Computed values

PBEsol on HSE06 geometries run on diamond cubic silicon [Fd-3m, No. 227], Se–Pt defect pair (Se(Si)–Pt(Si)), charge +1, spin 1/2, about C1 symmetry (remark: sensitive to the k-mesh) finished: total net spin on platinum atoms = 0.12 electrons, total net spin on selenium atoms = 0.02 electrons, total net spin on silicon atoms = 0.86 electrons